Computed values

HSE06+D3 predicts that C₄H₆N₆O₃ [C2/c, monoclinic] has a shortest center-to-vertex distance in the C coordination polyhedron of 1.290 Å and a maximum first-shell C–neighbour separation r_max of 1.468 Å.
PBE0 gives ordered Ga₀.₅Al₀.₅P₀.₆₂₅As₀.₃₇₅ [Pmm2, orthorhombic] a strong optical absorption onset E_onset at 10 μm⁻¹ of 3.954 eV, a reflectance at 589 nm of 24.08 %, a refractive index at a wavelength of 589 nm of 2.927, an extinction coefficient at 589 nm of 0.000, a refractive index at a wavelength of 193 nm of 2.361 and an extinction coefficient at 193 nm of 3.196.